Formula & Case & Theory & Remark & Stable charge state across the a-In$_{3}$GaZn$_{2}$O$_{8}$ band gap [e] \\
\hline
Sn_In point defect close to the interface of amorphous HfO$_{2}$ on amorphous In$_{3}$GaZn$_{2}$O$_{8}$ & interface 2, depth 2.4 Å into a-In$_{3}$GaZn$_{2}$O$_{8}$, 6 oxygen neighbors & TASK & one site in one model; shallow levels aren't counted & 1 \\